Computed values

Crystal & Symmetry & Case & Theory & Remark & Work function [eV] & measured \\
\hline
cobalt (Co) & - & (0001) slab, approximately 12 Å thick, with Ir on the outermost Co sites & PBEsol & - & 5.54 & - \\
monoclinic Fe₃Ni₂(110) slab & C2/m & t_film = 3.7 Å & PBE & - & 4.15 & - \\
orthorhombic VW(010) slab & Cmmm & t_film = 8.8 Å & PBEsol & - & 4.90 & - \\
hexagonal ordered Hf₀.₅Zr₀.₅(112̄0) slab & P6̄m2 & t_film = 8.0 Å & PBE & - & 3.12 & - \\
orthorhombic ordered Zr₀.₅Ti₀.₅Si(100) slab & Pmn2₁ & t_film = 5.6 Å & PBE & - & 3.87 & - \\
germanium selenide (GeSe) & - & Tl substituting for Ge in a sheet, 12.5% Tl doping & PBE & doubtful & 4.32 & - \\
MoReS4 & Pm & sheet, 3 layers & PBE+D3(BJ) & - & 4.47 & - \\
monoclinic Ti₂CN(010) slab & C2/m & t_film = 4.5 Å & r2SCAN & - & 3.74 & - \\
IrO2 & P42/mnm & (100) surface, 9.0 Å film & PBE & - & 6.33 & - \\
ordered Sb₂Se₀.₅Te₂.₅ & - & Si substituting for Sb (next to 2 Se and 4 Te) in a sheet, site fraction 1/8 & PBE & - & 4.88 & - \\
orthorhombic TiPdSi₂(110) slab & Pmc2₁ & t_film = 8.8 Å & MS2 & - & 4.47 & - \\
trigonal PtCuAl₃(112̄0) slab & P3m1 & t_film = 6.4 Å & LDA & - & 4.59 & - \\
Ru2Si & Pnma & (001) surface, 7.4 Å film & PBE & - & 4.50 & - \\
rhombohedral PbSnSe₂(112̄0) slab & R3̄m & t_film = 6.5 Å & optB88-vdW & - & 4.45 & - \\
hexagonal rhenium diboride(101̄0) slab & P6₃/mmc & t_film = 10.1 Å & r2SCAN & - & 4.70 & - \\
SrZrTe6 & Amm2 & sheet, 2 layers & PBE+D3(BJ) & doubtful & 4.27 & - \\
rhombohedral WMoC(112̄0) slab & R3m & t_film = 7.5 Å & optB88-vdW & - & 4.41 & - \\
tetragonal Ti₂Ag(110) slab & I4/mmm & t_film = 16.1 Å & LDA & - & 4.12 & - \\
tetragonal ordered Hf₀.₅Zr₀.₅N(110) slab & P4/mmm & t_film = 6.8 Å & PBE & - & 2.26 & - \\
B2 NiMn(110) slab & - & t_film = 10.3 Å & rev-vdW-DF2 & - & 4.81 & - \\
GeSb2Te4 & R3m & sheet, 2 layers & LDA & doubtful & 5.40 & - \\
orthorhombic TiW(010) slab & Cmmm & t_film = 11.3 Å & r2SCAN & - & 4.57 & - \\
gold (Au) & - & (111) face, t_film = 11.7 Å & LDA & - & 5.64 & work function 5.33 eV (single crystal, (111) face, recommended from several methods) \\
monoclinic HfTaSe₄ & C2/m & ultrathin sheet, layer count 3 & PBE+D3(BJ) & - & 4.84 & - \\
hexagonal Pt₂Si₃(0001) slab & P6₃/mmc & t_film = 6.1 Å & LDA & - & 4.47 & - \\
orthorhombic ordered Ta₀.₂₅Nb₀.₇₅O₂(010) slab & Cmmm & t_film = 10.5 Å & RPBE & - & 3.60 & - \\
orthorhombic PtPdSi₂(010) slab & Pmc2₁ & t_film = 18.0 Å & r2SCAN & - & 4.81 & - \\
Li2Sn5 & P4/mbm & (100) surface, 10.2 Å film & PBEsol & - & 3.88 & - \\
rhombohedral yttrium monochloride (YCl) & R3̄m & ultrathin sheet, 1 monolayer & rev-vdW-DF2 & - & 4.98 & - \\
monoclinic TaMoSe₄ & C2/m & ultrathin sheet, layer count 2 & PBE+D3(BJ) & - & 5.43 & - \\
hcp Cu & P63/mmc & (10-10) surface, 6.6 Å film & PBE & - & 4.65 & Cu (Fm-3m): work function 4.65 eV (clean metal electrode) \\
hexagonal RhCo(112̄0) slab & P6̄m2 & t_film = 6.6 Å & revPBE & - & 3.93 & - \\